We ran r2SCAN+U on orthorhombic Mn₃Fe₂O₈ (Pmn2₁, No. 31) and found that its magnetic moment is 0.1 μB per atom. When tetragonal Fe₂Pt₃Au (P4/mmm, No. 123) is calculated with r2SCAN, the interband ε2 (0.5 eV) is 44, the interband ε2 (0.75 eV) is 28, the interband ε2 (1 eV) is 23, the interband ε2 (1.25 eV) is 26, the interband ε2 (1.5 eV) is 26 and the interband ε2 (2 eV) is 26. When hexagonal RbY₃F₁₀ (P6₃mc, No. 186) is calculated with r2SCAN, the electrons per atom (filled shells, Rb 4p) is 6.0, the band centre from the valence band top (filled shells, Rb 4p) is -6.36 eV, the electrons per atom (filled shells, Y 4d) is 0.9, the band centre from the valence band top (filled shells, Y 4d) is -2.13 eV, the electrons per atom (filled shells, F 2p) is 5.6 and the band centre from the valence band top (filled shells, F 2p) is -1.31 eV. When tetragonal VCuSb (I4/mmm, No. 139) is calculated with r2SCAN, the states at the Fermi level per eV per atom of its element (V 3d) is 0.78, the states at the Fermi level per eV per atom of its element (Cu 3d) is 0.18, the states at the Fermi level per eV per atom of its element (Sb 5s) is 0.054 and the states at the Fermi level per eV per atom of its element (Sb 5p) is 0.38. We ran r2SCAN on orthorhombic MnScInS₄ (Imma, No. 74) and found that its mean Bader basin volume (Mn) is 11.4 Å³, its mean Bader basin volume (Sc) is 10.1 Å³, its mean Bader basin volume (In) is 19.2 Å³ and its mean Bader basin volume (S) is 28.0 Å³. We ran r2SCAN+rVV10 on CaPu2Te4 (I-42d) and found that its energy above hull is 15 meV/atom, its cohesive energy is 4.35 eV/atom, its density is 8.18 g/cm³ and its formation energy with spin-orbit coupling is -1.507 eV/atom. When rhombohedral Li₃BaMnN₃ (R-3, No. 148) is calculated with r2SCAN, the electrons per atom (filled shells, Ba 5p) is 5.9, the band centre from the valence band top (filled shells, Ba 5p) is -12.96 eV, the electrons per atom (filled shells, Mn 3d) is 5.2, the band centre from the valence band top (filled shells, Mn 3d) is -3.32 eV, the electrons per atom (filled shells, N 2p) is 4.5 and the band centre from the valence band top (filled shells, N 2p) is -2.92 eV. We ran r2SCAN+rVV10 on monoclinic SrAg₃Bi₂ (C2/m, No. 12) and found that its formation energy is -0.3 eV per atom.